DFT results

Calculations on SrOCl in C2/m, #12 with rVV10 yield a lowest optical-branch frequency at the BZ center (negative for an imaginary mode) of 92.82 cm^-1.
Calculations on HfZr4TiN6 in P4mm, #99 with DFT-PBEsol yield a lowest optical-branch frequency at the BZ center (negative for an imaginary mode) of 87.04 cm^-1, a 300 K lattice-scattering resistivity in the basal plane of 19.42 μΩ-cm, a 300 K lattice-scattering resistivity along c of 23.38 μΩ-cm, an electron-phonon mass enhancement parameter λ of 0.956 and an electronic mean free path ℓ at 300 K of 4.147 nm.
Calculations on BaNbBiO6 in P312, #149 with DFT-r2SCAN yield a lowest optical-branch frequency at the BZ center (negative for an imaginary mode) of 48.42 cm^-1, an average high-frequency dielectric constant of 4.342 and a directionally averaged long-wavelength refractive index of 2.084.
Calculations on γ-CuTi-type TiAg (+2.4% uniaxial strain along [110]) with MACE-MPA-0 (machine-learned potential) yield a lowest optical-branch frequency at the BZ center (negative for an imaginary mode) of 80.56 cm^-1.
With PET-OMAD-S (machine-learned potential), we obtain for Ta4GeC2P in P-6m2, #187 a lowest optical-branch frequency at the BZ center (negative for an imaginary mode) of 82.79 cm^-1.
With PET-OMat-S (machine-learned potential), we obtain for Al2Tl2SSe3 in P3m1, #156 (-2% biaxial strain in the (0001) plane) a lowest optical-branch frequency at the BZ center (negative for an imaginary mode) of 27.64 cm^-1.
With GFN1-xTB (tight binding), we obtain for WMoS3Se in P3m1, #156 (+3.6% uniaxial strain along [0001]) (remark: doubtful: it relaxed to a cell whose proportions differ from the given one's by over 8%) a lowest optical-branch frequency at the BZ center (negative for an imaginary mode) of 16.80 cm^-1.
Calculations on Mg2Si in Fm-3m with DFT-HSE06 yield a lowest optical-branch frequency at the BZ center (negative for an imaginary mode) of 263.8 cm^-1.
With DFT-r2SCAN, we obtain for HfFeIrAl in F-43m a lowest optical-branch frequency at the BZ center (negative for an imaginary mode) of 186.3 cm^-1.
Calculations on L11 PtPd with DFT (LDA) yield a lowest optical-branch frequency at the BZ center (negative for an imaginary mode) of 110.1 cm^-1.
With MEAM (force field), we obtain for B2 cobalt aluminide (+3.6% shear strain between [110] and [001]) a lowest optical-branch frequency at the BZ center (negative for an imaginary mode) of 270.6 cm^-1.
Calculations on ordered Cs1.5Rb0.5Te in P-4m2, #115 with r2SCAN+D3(BJ) yield a lowest optical-branch frequency at the BZ center (negative for an imaginary mode) of 36.67 cm^-1, an average high-frequency dielectric constant of 3.302, a directionally averaged long-wavelength refractive index of 1.817 and a refractive index difference ne − no of 0.001.
Calculations on Hf4Ga2CN in P-3m1, #164 with DFT-PBEsol yield a lowest optical-branch frequency at the BZ center (negative for an imaginary mode) of 55.68 cm^-1, a 300 K lattice-scattering resistivity in the basal plane of 24.12 μΩ-cm, a 300 K lattice-scattering resistivity along c of 37.20 μΩ-cm, an electron-phonon mass enhancement parameter λ of 0.423 and an electronic mean free path ℓ at 300 K of 7.978 nm.
Calculations on Zr4GeSi in I422 with DFT-PBEsol yield a lowest optical-branch frequency at the BZ center (negative for an imaginary mode) of 137.5 cm^-1.
With DFT-PBEsol, we obtain for Mo5RuPtAl in Pmm2, #25 a lowest optical-branch frequency at the BZ center (negative for an imaginary mode) of 118.2 cm^-1, an electron-phonon mass enhancement parameter λ of 0.737 and an electronic mean free path ℓ at 300 K of 2.605 nm.
Calculations on Mn3Ge in I4/mmm with DFT-r2SCAN (remark: not the ground state; doubtful: it relaxed to a cell whose proportions differ from the given one's by over 8%) yield a lowest optical-branch frequency at the BZ center (negative for an imaginary mode) of 158.0 cm^-1.